Computed values

[DFT (PBEsol)] single Mo atom adsorbed at an A-type, square-microfaceted step of Rh(111) (remark: the same calculation in r2SCAN+rVV10 missed its lab check on metal adatoms; one such structure, met by chance): adsorption energy relative to the gas-phase atom after incorporation into or restructuring of the surface = -7.179 eV
[r²SCAN+rVV10] single Ir adatom at an Ag-substituted B-type step of Ir(111), with every second edge atom replaced by Ag (remark: this method missed its lab check on metal adatoms; the added element's arrangement is assumed; one such structure, met by chance): adsorption energy relative to the gas-phase atom after incorporation into or restructuring of the surface = -7.825 eV